Calculated properties

compound, symmetry, functional, result
BaZrS3, I4/mcm, r2SCAN+rVV10, calculated density 4.35 g/cc; formation energy ΔEcp relative to the most competing phases -28 meV per atom; cohesive energy (E_coh) 5.65 eV atom⁻¹
LaPtSb, #194, r2SCAN+rVV10, formation energy -1.32 eV atom⁻¹
ThRh3B, Pm-3m, time-dependent r2SCAN, main EELS peak energy (TDDFT) 29.8 eV
Ag4Te5Se3, #164, r2SCAN+rVV10, lowest principal plasma energy 5.11 eV; imaginary part of the interband dielectric function averaged over 800–2500 nm 53.5
BaAu2S2, #141, DFT-r2SCAN, pressure coefficient of the mean refractive index 35.19 10⁻³ per GPa; largest stress-optical coefficient 29.01 per TPa; largest longitudinal-mode acousto-optic figure of merit 83.92 10⁻¹⁵ s³/kg; maximum n⁷p²/(ρv) for Brillouin scattering 1138.3 10⁻⁹ m² s/kg
AuC4N3, #11, DFT-HSE06, theoretical band-gap energy 3.15 eV
La2Au2Cd, #127, DFT-r2SCAN, total magnetic moment per atom 0.00 μ_B/atom
GeAs2, Pmc21, r2SCAN with independent particles and optB86b-vdW's gap, ε∞ (IPA) 13.89; polarization anisotropy of the absorption onset 0.31 eV
CdB21N21, #143, r2SCAN+D4, volume per atom 11.7 Å^3/atom
K2Sn2O3, I213, "r2SCAN+rVV10, calibrated", ¹¹⁹Sn isomer shift 2.22 mm/s
KCu2S2, I4/mmm, anisotropic Eliashberg theory in PBEsol, Tc (aniso. Eliashberg) 0.0 K
L21 ScCu2Al, -, r2SCAN with the coupling to phonons, γ (r2SCAN) 4.46 mJ/(mol K²)
ZnIr2Te4, #227, r2SCAN+rVV10, wavenumber of the lowest optical phonon at the Γ point 71 cm⁻¹; maximum vibrational wavenumber 209 cm⁻¹
HfS2, #164, DFT-r2SCAN, total magnetic moment per atom 0.00 μ_B/atom
TiPdSb, F-43m, "r2SCAN, from the optical spectrum", Drude plasma frequency 1.34 eV
vacancy-ordered double perovskite Cs2SnCl6, -, the Bethe-Salpeter equation (on r2SCAN's bands), BSE binding energy of the lowest singlet exciton 1.258 eV; energy of the first bright exciton relative to the lowest singlet exciton 468 meV; energy of the first non-dark singlet exciton relative to the lowest singlet 468 meV; total oscillator strength of the lowest bright exciton 0.87 per nm³; oscillator strength of the first bright exciton along its strongest polarization direction 0.9 per nm³; exciton singlet–triplet splitting 227.4 meV